bare bixbyite In2O3(111), etch step *InCl2 + HCl(g) → *InCl2-Cl + H (on 1 O) (HCl splitting its H-Cl bond; once the site has reacted with 2 HCl), 1.78 nm² cell | rev-vdW-DF2//r2SCAN+rVV10 (remark: not checked against measurements; the reference surface relaxed to a lower form) | adsorption energy before reaction (negative if bound): -0.53 eV
adsorbate-free Rh(111) surface, ordered monolayer of the amine C8H19N (R-NH2 → RNH2*, R = octyl), surface density 5.36 molecules per nm², 1 in each cell | BEEF-vdW on rev-vdW-DF2 geometries (remark: not checked against measurements) | reaction energy per molecule (from the uncoated surface and the gas, negative if favourable): -1.09 eV | work function of the uncoated surface: 5.36 eV
α-In₂Se₃-type Ga₂S₂Se QL, atomic order S-Ga-Se-Ga-S (bottom first), relaxed from polar initial positions, fourfold metal on the lower side, sixfold on the upper | DFT-PBEsol (remark: not checked against measurements) | valence band maximum relative to the vacuum above: -6.160 eV | conduction band minimum relative to the vacuum above: -5.214 eV
reaction of the HF₂⁻ anion with TaO(OH)₂–OTaO(OH)₂ (model compound for Ta₂O₅) that cleaves the Ta–O linkage in water, extra explicit waters: 4, etchant: 1 M, path: new group binds to the metal first | ωB97M-V/C-PCM//B3LYP-D4 (remark: this method missed its lab check; the metal has fewer neighbors than in many solids, so may react far more easily than its film; the metal may hold too few waters; ωB97M-V's barriers on metals are below measured ones; forms with a further bridge, which can be much lower, were left out) | Gibbs energy barrier at 25 °C (largest rise from the reactants or any minimum reached first): 70.6 kJ/mol | log10 of the Eyring rate per bond in s⁻¹ (25 °C, 1 mol/L of etchant): 0.4